DFT results

compound; method; remark; D(0 K) [eV]
gas-phase dissociation BCl3(SMe2)⁺ (in loosely held pieces) → BCl3⁺ + Me2S; ωB97M-V//ωB97X-D3(BJ); not checked against measurements; 3.16
the gas-phase dissociation AsMe3⁺ → AsMe2⁺ + CH3; ωB97M-V//ωB97X-D3(BJ); not checked against measurements; 2.55